Relaxed structures from a DFT study of B on Al's site next to interstitial N in AlN (P63mc)

They can include metastable forms, forms that only their symmetry keeps from distorting, and reference structures, such as a clean host or a free molecule. Many lattices were held, and may come from another functional. Learned potentials proposed many of the starting structures, and made any amorphous part.

A supercell with the defect (35 Al, 1 B and 37 N atoms, charge +2, net moment 1 μB), relaxed in r2SCAN:
73
Lattice="-7.7678 -2.6908 -4.9789 7.7678 2.6908 -4.9789 4.6607 -8.0725 4.9789" pbc="T T T"
N 1.542 -0.898 -8.057
N -1.548 -0.911 -8.046
Al -0.011 -1.803 -7.471
Al 3.008 -1.828 -7.393
N -1.556 -4.479 -5.578
N 1.583 -4.502 -5.612
N 4.67 -4.463 -5.605
N -0.016 -1.82 -5.562
N -3.113 -1.806 -5.526
N 3.047 -1.794 -5.523
N 4.634 0.95 -5.522
Al 0.036 -3.621 -5.071
Al 1.584 -6.295 -5.01
Al 4.671 -6.274 -4.993
Al -3.089 -3.595 -4.985
Al 3.107 -3.592 -4.977
Al -1.558 -0.901 -4.971
Al 1.504 -0.896 -4.954
Al 6.216 1.805 -4.964
Al 4.483 -0.793 -4.882
N -1.373 -6.188 -3.158
N 0.017 -3.792 -3.154
N -4.635 -6.261 -3.086
N 1.614 -6.317 -3.104
N 4.681 -6.267 -3.091
N 7.763 -6.273 -3.085
N 3.119 -3.589 -3.075
N 6.219 -3.551 -3.125
N -1.549 -0.918 -3.072
N 1.521 -0.937 -3.058
N 7.756 -0.917 -3.114
N 4.634 -0.888 -3.038
B -1.039 -4.782 -2.904
N -3.117 -3.575 -2.81
Al 0.095 -7.212 -2.497
Al 3.153 -7.192 -2.492
Al 6.214 -7.172 -2.483
Al -3.069 -7.133 -2.515
Al 1.637 -4.556 -2.499
Al 4.676 -4.483 -2.503
Al 7.781 -4.469 -2.528
Al -0.029 -1.851 -2.499
Al 3.088 -1.804 -2.458
Al 6.197 -1.78 -2.497
Al 9.343 -1.817 -2.524
Al 4.662 0.905 -2.459
Al -3.123 -1.679 -2.41
N -2.065 -4.185 -2.074
N -1.79 -4.345 -0.692
N -1.552 -9.869 -0.59
N -0.007 -7.151 -0.609
N 3.119 -7.183 -0.591
N 6.212 -7.181 -0.581
N 1.539 -4.485 -0.607
N 4.675 -4.474 -0.592
N 7.786 -4.479 -0.635
N 10.902 -4.491 -0.607
N -0.011 -1.81 -0.612
N 3.119 -1.784 -0.547
Al 6.25 -3.593 -0.094
Al -0.012 -8.968 0.001
Al -1.574 -6.3 -0.029
Al 1.569 -6.286 -0.009
Al 4.666 -6.275 -0.006
Al 7.739 -6.246 0.012
Al 0.017 -3.557 -0.02
Al 3.114 -3.583 -0.002
Al 1.546 -0.892 -0.001
N 1.579 -6.291 1.876
N 7.764 -6.29 1.912
N 4.694 -6.239 1.891
Al 3.144 -7.166 2.478
Al 6.208 -7.19 2.497

A supercell with the defect (35 Al, 1 B and 37 N atoms, charge +2, net moment 1 μB), relaxed in HSE06:
73
Lattice="-7.7678 -2.6908 -4.9789 7.7678 2.6908 -4.9789 4.6607 -8.0725 4.9789" pbc="T T T"
N 1.544 -0.898 -8.057
N -1.548 -0.912 -8.046
Al -0.011 -1.803 -7.471
Al 3.008 -1.828 -7.391
N -1.556 -4.479 -5.578
N 1.583 -4.503 -5.613
N 4.67 -4.463 -5.606
N -0.017 -1.821 -5.561
N -3.113 -1.807 -5.524
N 3.044 -1.795 -5.522
N 4.633 0.952 -5.52
Al 0.037 -3.622 -5.071
Al 1.584 -6.295 -5.011
Al 4.671 -6.274 -4.994
Al -3.087 -3.596 -4.983
Al 3.107 -3.592 -4.977
Al -1.558 -0.902 -4.971
Al 1.502 -0.896 -4.954
Al 6.217 1.805 -4.963
Al 4.48 -0.791 -4.883
N -1.371 -6.184 -3.156
N 0.015 -3.796 -3.153
N -4.635 -6.261 -3.086
N 1.615 -6.318 -3.104
N 4.682 -6.266 -3.091
N 7.763 -6.274 -3.085
N 3.119 -3.589 -3.075
N 6.219 -3.55 -3.127
N -1.549 -0.918 -3.072
N 1.52 -0.938 -3.057
N 7.756 -0.918 -3.115
N 4.634 -0.888 -3.039
B -1.04 -4.781 -2.903
N -3.107 -3.581 -2.797
Al 0.095 -7.212 -2.498
Al 3.154 -7.193 -2.492
Al 6.214 -7.172 -2.483
Al -3.068 -7.132 -2.516
Al 1.637 -4.557 -2.5
Al 4.677 -4.482 -2.503
Al 7.781 -4.469 -2.529
Al -0.029 -1.852 -2.499
Al 3.089 -1.804 -2.458
Al 6.197 -1.78 -2.497
Al 9.343 -1.818 -2.525
Al 4.662 0.905 -2.458
Al -3.123 -1.679 -2.409
N -2.066 -4.184 -2.072
N -1.799 -4.34 -0.708
N -1.552 -9.869 -0.589
N -0.007 -7.15 -0.609
N 3.118 -7.183 -0.591
N 6.211 -7.181 -0.581
N 1.538 -4.485 -0.608
N 4.675 -4.473 -0.592
N 7.786 -4.478 -0.636
N 10.903 -4.491 -0.607
N -0.011 -1.811 -0.612
N 3.121 -1.784 -0.545
Al 6.25 -3.593 -0.094
Al -0.012 -8.968 0
Al -1.575 -6.299 -0.032
Al 1.569 -6.286 -0.01
Al 4.666 -6.274 -0.006
Al 7.738 -6.244 0.013
Al 0.016 -3.557 -0.021
Al 3.114 -3.583 -0.002
Al 1.546 -0.892 -0.002
N 1.58 -6.291 1.875
N 7.764 -6.29 1.913
N 4.694 -6.238 1.891
Al 3.144 -7.166 2.478
Al 6.208 -7.19 2.497

A supercell with the defect (35 Al, 1 B and 37 N atoms, charge +2, net moment 1 μB), relaxed in PBEsol:
73
Lattice="-7.7678 -2.6908 -4.9789 7.7678 2.6908 -4.9789 4.6607 -8.0725 4.9789" pbc="T T T"
N 1.539 -0.896 -8.059
N -1.549 -0.913 -8.045
Al -0.011 -1.805 -7.471
Al 3.005 -1.827 -7.395
N -1.557 -4.478 -5.571
N 1.586 -4.504 -5.613
N 4.671 -4.461 -5.607
N -0.017 -1.821 -5.561
N -3.115 -1.807 -5.52
N 3.045 -1.794 -5.524
N 4.635 0.952 -5.522
Al 0.039 -3.622 -5.072
Al 1.584 -6.296 -5.012
Al 4.672 -6.27 -4.996
Al -3.088 -3.595 -4.962
Al 3.11 -3.592 -4.977
Al -1.558 -0.901 -4.971
Al 1.503 -0.896 -4.953
Al 6.218 1.804 -4.964
Al 4.479 -0.79 -4.879
N -1.374 -6.19 -3.156
N 0.019 -3.792 -3.152
N -4.633 -6.261 -3.087
N 1.614 -6.319 -3.106
N 4.681 -6.265 -3.092
N 7.759 -6.272 -3.086
N 3.121 -3.587 -3.074
N 6.22 -3.547 -3.124
N -1.547 -0.919 -3.073
N 1.52 -0.94 -3.055
N 7.757 -0.92 -3.112
N 4.635 -0.888 -3.034
B -1.039 -4.781 -2.908
N -3.111 -3.578 -2.805
Al 0.095 -7.215 -2.497
Al 3.155 -7.193 -2.494
Al 6.212 -7.172 -2.484
Al -3.061 -7.128 -2.519
Al 1.639 -4.557 -2.5
Al 4.678 -4.481 -2.504
Al 7.781 -4.467 -2.531
Al -0.029 -1.862 -2.502
Al 3.09 -1.803 -2.453
Al 6.197 -1.778 -2.49
Al 9.346 -1.818 -2.527
Al 4.662 0.903 -2.454
Al -3.124 -1.676 -2.413
N -2.066 -4.184 -2.079
N -1.799 -4.34 -0.709
N -1.553 -9.87 -0.59
N 3.119 -7.184 -0.592
N 6.212 -7.181 -0.581
N -0.008 -7.149 -0.608
N 1.538 -4.486 -0.607
N 4.674 -4.474 -0.592
N 7.787 -4.479 -0.637
N 10.904 -4.491 -0.607
N -0.013 -1.813 -0.613
N 3.121 -1.782 -0.542
Al 6.249 -3.594 -0.095
Al -0.015 -8.966 -0.001
Al -1.573 -6.29 -0.032
Al 1.57 -6.287 -0.011
Al 4.666 -6.274 -0.007
Al 7.738 -6.245 0.013
Al 0.01 -3.562 -0.021
Al 3.112 -3.583 -0.003
Al 1.543 -0.893 -0.004
N 1.582 -6.293 1.875
N 7.763 -6.294 1.914
N 4.695 -6.237 1.891
Al 3.147 -7.167 2.477
Al 6.206 -7.194 2.496

A supercell with the defect (35 Al, 1 B and 37 N atoms, charge +2, net moment 1 μB), relaxed in RPBE:
73
Lattice="-7.7678 -2.6908 -4.9789 7.7678 2.6908 -4.9789 4.6607 -8.0725 4.9789" pbc="T T T"
N 1.539 -0.896 -8.059
N -1.549 -0.913 -8.045
Al -0.011 -1.805 -7.471
Al 3.003 -1.828 -7.395
N -1.558 -4.477 -5.571
N 1.587 -4.504 -5.613
N 4.672 -4.461 -5.607
N -0.017 -1.821 -5.561
N -3.115 -1.806 -5.52
N 3.045 -1.794 -5.523
N 4.634 0.952 -5.522
Al 0.039 -3.622 -5.073
Al 1.585 -6.296 -5.012
Al 4.672 -6.27 -4.996
Al -3.089 -3.594 -4.965
Al 3.11 -3.592 -4.978
Al -1.558 -0.901 -4.971
Al 1.503 -0.895 -4.953
Al 6.218 1.804 -4.964
Al 4.479 -0.79 -4.877
N -1.375 -6.193 -3.157
N 0.021 -3.79 -3.153
N -4.632 -6.261 -3.087
N 1.615 -6.319 -3.106
N 4.681 -6.264 -3.092
N 7.759 -6.272 -3.087
N 3.122 -3.587 -3.074
N 6.22 -3.547 -3.124
N -1.547 -0.919 -3.073
N 1.52 -0.94 -3.055
N 7.757 -0.92 -3.112
N 4.635 -0.888 -3.033
B -1.037 -4.782 -2.909
N -3.118 -3.574 -2.815
Al 0.096 -7.215 -2.497
Al 3.156 -7.194 -2.494
Al 6.212 -7.172 -2.484
Al -3.061 -7.129 -2.52
Al 1.64 -4.558 -2.5
Al 4.678 -4.481 -2.504
Al 7.781 -4.467 -2.531
Al -0.029 -1.862 -2.502
Al 3.089 -1.803 -2.453
Al 6.197 -1.778 -2.491
Al 9.346 -1.818 -2.527
Al 4.662 0.904 -2.453
Al -3.125 -1.674 -2.413
N -2.066 -4.184 -2.078
N -1.793 -4.343 -0.695
N -1.553 -9.87 -0.59
N 3.119 -7.184 -0.592
N 6.212 -7.181 -0.581
N -0.008 -7.148 -0.608
N 1.538 -4.486 -0.607
N 4.673 -4.474 -0.592
N 7.787 -4.478 -0.637
N 10.905 -4.492 -0.608
N -0.013 -1.814 -0.613
N 3.12 -1.782 -0.541
Al 6.249 -3.594 -0.096
Al -0.015 -8.965 -0.001
Al -1.573 -6.29 -0.031
Al 1.57 -6.287 -0.011
Al 4.666 -6.275 -0.007
Al 7.738 -6.244 0.013
Al 0.011 -3.563 -0.02
Al 3.112 -3.584 -0.003
Al 1.542 -0.893 -0.004
N 1.582 -6.293 1.875
N 7.763 -6.294 1.914
N 4.695 -6.237 1.891
Al 3.148 -7.167 2.476
Al 6.206 -7.193 2.496
